Simulation summary

r2SCAN on r2SCAN+rVV10 geometries run on GaAs(100)-(2×2), ending in As dimers with one H each, surface Ga atom (bonded to 4 As; 1.6 Å below the surface's top heavy atom; one of 8 alike) finished: Bader charge of Ga (ground state) = 0.68 e, Bader charge of Ga (with the core hole, counting its charge) = 0.58 e
r²SCAN run on wurtzite GaN (P63mc), P on N's site next to interstitial Ga, charge +3 finished: Bader charge of Ga (one atom 1.2 Å from the defect's centre) = 1.44 e, Bader charge of Ga (mean over 2 atoms 2.0 Å from the defect's centre) = 1.42 e, Bader charge of N (mean over 2 atoms 2.4 Å from the defect's centre) = -1.63 e, Bader charge of N (mean over 2 atoms 2.7 Å from the defect's centre) = -1.59 e, Bader charge of Ga (one atom 2.7 Å from the defect's centre) = 1.57 e, Bader charge of Ga (one atom 3.0 Å from the defect's centre, the lower in value of 2 sorts there) = 1.48 e
r²SCAN run on CuAu-I ordered In0.5Ga0.5As, Cu_Ga, In and Ga in alternate (001) planes (the real alloy is mostly random), charge -2, atom: Ga with 4 As at 2.43 to 2.50 Å, 4.1 Å from the defect finished: Bader charge of Ga (ground state) = 0.66 e, change in the Bader charge of Ga (from the perfect crystal) = -0.02 e
r²SCAN run on AlN (P63mc), Ga on Al's site at the I1 stacking fault on (0001), charge 0 finished: Bader charge of Ga (on the site nearest the fault plane) = 1.65 e, distance from Ga to its nearest atom (on the site nearest the fault plane) = 1.94 Å, Bader charge of Ga (far from the fault) = 1.66 e, distance from Ga to its nearest atom (far from the fault) = 1.94 Å, relaxation volume (far from the fault) = 1.9 Å³
r²SCAN run on Ga interstitial in a-Ta36Si14N50, initially placed in the largest voids and relaxed, averaged over sites (remark: a learned potential made the glass) finished: Bader charge of Ga (at rest) = 0.83 e, Bader volume of Ga (at rest) = 12.8 Å³, magnetic moment of Ga (at rest) = 0.0 μB, distance from Ga to its nearest atom (at rest) = 1.97 Å
r²SCAN run on β-Ga2O3, (H_i + S_O) complex, charge +1, on the O site with 3 Ga at 1.84 to 1.94 Å, atom: Ga with 3 O at 1.81 to 1.86 Å and 1 S at 2.19 Å, 2.2 Å from the defect finished: Bader charge of Ga (ground state) = 1.77 e, change in the Bader charge of Ga (from the perfect crystal) = -0.14 e
r²SCAN run on InGaZnO4 (P2/m), N on O's site next to Sn on In's site, Ga and Zn ordered in rows, charge 0, on the O site with 1 Ga at 1.94 Å and 3 In at 2.21 to 2.23 Å and the In site with 6 O at 2.17 to 2.23 Å, atom: Ga with 4 O at 1.90 to 2.25 Å and 1 N at 1.92 Å, 1.9 Å from the defect finished: Bader charge of Ga (ground state) = 1.86 e, change in the Bader charge of Ga (from the perfect crystal) = -0.07 e
r2SCAN+rVV10 run on one Ga atom on free-standing monolayer h-BN with a single N vacancy, where it lands from above finished: Bader charge of Ga = 0.27 e, Hirshfeld moment of Ga = 0.00 μB, net spin moment = 0 μB, shortest Ga-B distance = 2.11 Å
r2SCAN+rVV10 run on single gallium adatom on suspended monolayer ZrS2 (1T polytype) without defects, at its final position after adsorption finished: Bader charge of Ga = 0.70 e, shortest Ga-S distance = 2.65 Å
r²SCAN run on an extra Ga atom in fluorosilicate glass (SiOF) with 7% F, charge 0, mean over cells' lowest sites (remark: the glass is a bond-switching model) finished: Bader charge of Ga = 0.14 e, net spin moment = 1 μB
r2SCAN on r2SCAN+rVV10 geometries run on clean RuAl(110), Ga atom (in ClGa; bonded to Cl, and to 2 Ru of the surface) of reacted GaCl3 (split into ClGa (on Ru) and 2 × Cl (on Al and Ru)), coverage = 1.00/nm2 (remark: other products may be lower) finished: Bader charge of Ga (ground state) = 0.68 e, Bader charge of Ga (with the core hole, counting its charge) = 0.58 e, adsorbate's gain of Bader electrons with the core hole (which overstates the charge transfer) = 1.07
r²SCAN run on NiSi (#62), Ga interstitial migration, b is the shortest and c the longest lattice vector finished: Bader charge of Ga (at the transition state) = 0.24 e, magnetic moment of Ga (at the transition state) = 0.0 μB, relaxation volume (at the transition state) = 21.0 Å³, shortest Ga-Ni distance (at the transition state) = 2.22 Å, shortest Ga-Si distance (at the transition state) = 2.33 Å
r²SCAN run on interstitial Ga atom in amorphous hydrogenated silicon carbonitride, a-SiCN:H, containing 21 at.% H, for q = 0, averaged over cells with only the lowest-energy site of each counted (remark: the glass is a bond-switching model; the guest binds to a flaw of the glass in some cells) finished: Bader charge of Ga = 0.97 e, net spin moment = 1 μB
r2SCAN on r2SCAN+rVV10 geometries run on clean Mo(110), Ga atom (in CH3Ga; bonded to C, and to 4 Mo of the surface) of reacted GaMe3 (split into CH3Ga (on Mo) and 2 × CH3 (on Mo)), coverage = 0.89/nm2 (remark: other products may be lower) finished: Bader charge of Ga (ground state) = 0.22 e, Bader charge of Ga (with the core hole, counting its charge) = -0.02 e, adsorbate's gain of Bader electrons with the core hole (which overstates the charge transfer) = 1.19
r²SCAN run on bixbyite In2O3, (Ga_In + C_O) complex, charge +2, on the In site with 6 O at 2.13 to 2.23 Å, atom: Ga with 3 O at 1.87 to 1.89 Å and 1 C at 1.90 Å, part of the defect finished: Bader charge of Ga (ground state) = 1.64 e
r²SCAN run on interstitial Ga atom in amorphous hydrogenated silicon carbonitride, a-SiCN:H, containing 39 at.% H, 0 charge state, average over supercells (remark: the glass is a bond-switching model; charge or spin leaves the guest in some cells) finished: Bader charge of Ga (at the transition state of migration) = 0.61 e, net spin moment (at the transition state of migration) = 1 μB, distance from Ga to its nearest atom (at the transition state of migration) = 1.85 Å, strain energy of the glass (at the transition state of migration) = 2.48 eV
r2SCAN on r2SCAN+rVV10 geometries run on hydroxylated α-cristobalite SiO2(101) (single silanols, 4.9 OH/nm²), Ga atom (in C2H6Ga; bonded to 2 C, and to 2 O of the surface) of the adsorbed product of the step O-H* + GaMe3 → O-GaMe2* + CH4, coverage = 0.61/nm2 (remark: the product may have lower forms) finished: Bader charge of Ga (ground state) = 1.48 e, Bader charge of Ga (with the core hole, counting its charge) = 1.80 e, adsorbate's gain of Bader electrons with the core hole (which overstates the charge transfer) = 0.21
r²SCAN run on interstitial Ga in amorphous BN with sp²-hybridized bonding, +1 charge state, average over supercells (remark: the glass is a bond-switching model) finished: Bader charge of Ga (at the start of migration) = 0.93 e, net spin moment (at the start of migration) = 0 μB, distance from Ga to its nearest atom (at the start of migration) = 2.01 Å, strain energy of the glass (at the start of migration) = -0.01 eV
r2SCAN on r2SCAN+rVV10 geometries run on bare Al(111), Ga atom (in C2H6Ga; bonded to 2 C, and to 2 Al of the surface) of reacted GaMe3 (split into C2H6Ga (on Al) and CH3 (on Al)), coverage 0.91 per nm² (remark: other products may be lower) finished: Bader charge of Ga (ground state) = 0.36 e, Bader charge of Ga (with the core hole, counting its charge) = 0.07 e, adsorbate's gain of Bader electrons with the core hole (which overstates the charge transfer) = 1.21
r2SCAN (VASP) run on Ge (#227), Ga_Ge at the (111) extrinsic stacking fault, defect charge 0, associated charge carrier included, high-doping limit finished: Bader charge of Ga (on the site nearest the fault plane) = 0.3 e, shortest Ga-Ge distance (on the site nearest the fault plane) = 2.422 Å, displacement of Ga off its site (on the site nearest the fault plane) = 0.00 Å, Bader charge of Ga (far from the fault) = 0.3 e, shortest Ga-Ge distance (far from the fault) = 2.430 Å, displacement of Ga off its site (far from the fault) = 0.00 Å